Calculated properties

- Co3Ir (Imm2): r²SCAN width of the hyperbolic frequency range 0.00 eV
- Ca$_2$CoRh$_2$ (Immm, orthorhombic): r²SCAN + SOC orbital moment of Rh for a-axis magnetisation 0.053 μ_B, Co orbital moment for magnetization along the c axis 0.068 μ_B, Rh orbital moment for magnetization along the c axis 0.047 μ_B
- ScRhIrZn (Pmmm, orthorhombic): r²SCAN electric field gradient V$_{zz}$ at Ir -14.9 ×10²¹ V/m², asymmetry parameter η of the Ir EFG tensor 0.22, magnitude of the Ir quadrupole coupling constant 293 MHz, highest pure quadrupole resonance frequency of iridium 148 MHz
- BaMg5Si3 (Cmcm): HSE06 + SOC S$_{undoped}$(300 K) with DOS scattering 19 μV/K, S$_{undoped}$(600 K) with DOS scattering -8 μV/K
- FeRh$_6$Ga (C2/m, monoclinic): r²SCAN + SOC Fe orbital moment for magnetization along the b axis 0.056 μ_B, Fe orbital moment for magnetization along [−0.13 0 1] 0.060 μ_B
- CaZn$_2$IrO$_6$ (C2/c, monoclinic), recoil-free γ-ray resonance absorption by iridium-193: r²SCAN Ir quadrupole splitting -2.61 mm/s, electric field gradient V$_{zz}$ at Ir -16.8 ×10²¹ V/m², asymmetry parameter η of the Ir EFG tensor 0.20
- 1T-HfS$_2$: r²SCAN + SOC (remark: The undoped crystal's own electrons and holes change the coefficient by 10 μV/K or more up to 10¹⁸ per cm³ at 900 K, and the second set's often at heavier doping and lower temperature too. Those values hang on the gap, and on giving electrons and holes the same relaxation time. r2SCAN usually makes a gap too narrow. HSE06 gives these bands a gap of 1.84 eV) Seebeck coefficient along a at zero doping and T = 600 K -815 μV/K, Seebeck coefficient along a at zero doping and T = 900 K -503 μV/K, thermoelectric power of the undoped crystal parallel to the c axis at 600 K 1026 μV/K
- 1T-NbSe$_2$ (P$\bar{3}$m1, trigonal): r²SCAN+rVV10 luminous transmittance of a 10 nm thick film 58 %
- amorphous Ti$_x$Sn$_{1-x}$O$_2$ (x = 0.9)/3C-SiC: r²SCAN (remark: a learned potential made the glass; this method failed its lab check) density of the insulating layer 3.567 g/cm3, ε$_∞$ of the gate dielectric 4.517
- GaP(110) with an Yb$_3$Si$_5$ overlayer: r²SCAN interfacial energy per unit area (γ$_{int}$) -0.05 J/m2
- Co$_2$Al$_9$(101) on top of Cu$_2$MgSiSe$_4$(110): r²SCAN+rVV10 interface dipole potential step ΔV -0.26 eV
- Ta$_2$IrSe$_6$ (C2/m, monoclinic), recoil-free γ-ray resonance absorption by iridium-193: r²SCAN+rVV10 Ir quadrupole splitting 1.33 mm/s, electric field gradient V$_{zz}$ at Ir 8.36 ×10²¹ V/m², asymmetry parameter η of the Ir EFG tensor 0.45
- MgBeSn$_2$As$_4$ (I$\bar{4}$, tetragonal): HSE06 + SOC thermoelectric power of the undoped crystal parallel to the c axis at 600 K -178 μV/K
- chalcostibite CuSbS2 (Pnma), on the r2SCAN+rVV10 structure: G0W0 and the Wannier-Mott model, for the lowest exciton, which may be dark or indirect (remark: with the binding by the Wannier–Mott model) calculated optical gap E$_{opt}$ 1.57 eV [experiment: band gap 1.5 eV (direct, p-type)]
- La$_2$IrPt$_3$Sn$_4$ (P$\bar{4}$m2, tetragonal), recoil-free γ-ray resonance absorption by iridium-193: r²SCAN Ir quadrupole splitting -1.83 mm/s, electric field gradient V$_{zz}$ at Ir -11.9 ×10²¹ V/m², asymmetry parameter η of the Ir EFG tensor 0.00
- BaY$_2$O$_4$ (Pnma, orthorhombic): r²SCAN hole Fröhlich coupling constant 4.90, h⁺ polaron binding energy 339 meV
- Ba$_8$RhPtAu$_2$ (P2/m, monoclinic): r²SCAN electric field gradient V$_{zz}$ at Pt -8.40 ×10²¹ V/m², asymmetry parameter η of the Pt EFG tensor 0.55, electric field gradient V$_{zz}$ at Au 7.63 ×10²¹ V/m², asymmetry parameter η of the Au EFG tensor 0.47
- Sr$_4$AsNTe (Cmcm, orthorhombic): r²SCAN + SOC (remark: The undoped crystal's own electrons and holes change the coefficient by 10 μV/K or more up to 10¹⁹ per cm³ at 900 K, and the second set's often at heavier doping and lower temperature too. Those values hang on the gap, and on giving electrons and holes the same relaxation time. r2SCAN usually makes a gap too narrow. HSE06 gives these bands a gap of 1.13 eV) S$_{undoped}$(300 K) with DOS scattering -882 μV/K
- La$_{12}$Co$_5$Ir (C2/m, monoclinic), recoil-free γ-ray resonance absorption by iridium-193: r²SCAN+rVV10 Ir quadrupole splitting -0.55 mm/s, electric field gradient V$_{zz}$ at Ir -3.56 ×10²¹ V/m², asymmetry parameter η of the Ir EFG tensor 0.05
- Co$_5$Ir (Cmmm, orthorhombic): r²SCAN electric field gradient V$_{zz}$ at Ir 1.36 ×10²¹ V/m², asymmetry parameter η of the Ir EFG tensor 0.48, magnitude of the Ir quadrupole coupling constant 26.8 MHz, highest pure quadrupole resonance frequency of iridium 13.9 MHz
- PtAgAu$_2$ (P4/mmm, tetragonal), recoil-free γ-ray resonance absorption by gold-197: r²SCAN Au quadrupole splitting 0.13 mm/s, electric field gradient V$_{zz}$ at Au 1.26 ×10²¹ V/m², asymmetry parameter η of the Au EFG tensor 0.00
- (NH$_4$)$_2$NaInF$_6$ (Fm$\bar{3}$m, cubic), hole transport: HSE06 + SOC (remark: The holes are so heavy that they may hop rather than move in bands, which the calculation assumes) thermoelectric power at 300 K and a carrier density of 1e+18 cm⁻³ 878 μV/K, thermoelectric power at 300 K and a carrier density of 1e+19 cm⁻³ 680 μV/K, thermoelectric power at 300 K and a carrier density of 1e+20 cm⁻³ 481 μV/K, thermoelectric power at 300 K and a carrier density of 1e+21 cm⁻³ 285 μV/K
- ordered Sn$_{0.8}$Ge$_{0.2}$Te$_{0.8}$Se$_{0.2}$ (R3m, rhombohedral): r²SCAN + SOC (remark: The undoped crystal's own electrons and holes change the coefficient by 10 μV/K or more up to 10¹⁸ per cm³ at 300 K, up to 10¹⁹ at 600 K and up to 10²⁰ at 900 K, and the second set's often at heavier doping and lower temperature too. Those values, of which some even have their sign reversed, hang on the gap, and on giving electrons and holes the same relaxation time. r2SCAN usually makes a gap too narrow. HSE06 gives these bands a gap of 0.17 eV) Seebeck coefficient along a at zero doping and T = 600 K 3 μV/K, Seebeck coefficient along a at zero doping and T = 900 K 10 μV/K, thermoelectric power of the undoped crystal parallel to the c axis at 300 K -282 μV/K, thermoelectric power of the undoped crystal parallel to the c axis at 600 K -210 μV/K, thermoelectric power of the undoped crystal parallel to the c axis at 900 K -110 μV/K
- BaPt2ZnGa (I-4m2): r²SCAN electric field gradient V$_{zz}$ at Pt -12.8 ×10²¹ V/m², asymmetry parameter η of the Pt EFG tensor 0.48
- La$_2$Ir$_2$Zn$_3$ (C2/m, monoclinic): r²SCAN magnitude of the Ir quadrupole coupling constant 721 MHz, highest pure quadrupole resonance frequency of iridium 386 MHz
- MgMnPdAu (F$\bar{4}$3m, cubic): r²SCAN + SOC Mn orbital moment for magnetization along the c axis -0.006 μ_B, orbital moment of Mn for a-axis magnetisation 0.001 μ_B
- Pt$_5$Se$_4$ (P2$_1$/c, monoclinic): r²SCAN lowest volume plasmon energy E$_p$ 21.48 eV
- GeO2 (Ama2), at 300 K: r²SCAN median phonon group velocity (heat-carrying modes, minimum-κ direction) 1.9 km/s
- AuSbSe (Cm, monoclinic): r²SCAN+rVV10 electric field gradient V$_{zz}$ at Au 27.0 ×10²¹ V/m², asymmetry parameter η of the Au EFG tensor 0.01, magnitude of the Au quadrupole coupling constant 357 MHz, highest pure quadrupole resonance frequency of gold 179 MHz
- Ca2PtZn (Amm2): r²SCAN electric field gradient V$_{zz}$ at Pt 14.5 ×10²¹ V/m², asymmetry parameter η of the Pt EFG tensor 0.59
- Mo$_2$N(101) on top of LaLuO$_3$(111): r²SCAN+rVV10 (remark: this method failed a lab check: work of separation) interface separation energy 2.22 J/m2
- VCoNi$_{14}$ (Amm2, orthorhombic): r²SCAN + SOC MAE density 0.14 MJ/m³, magnetocrystalline anisotropy energy 0.011 meV per magnetic atom, magnetocrystalline anisotropy field μ₀H_A 0.56 T, magnetic hardness parameter κ 0.66, BH_max limit 81 kJ/m³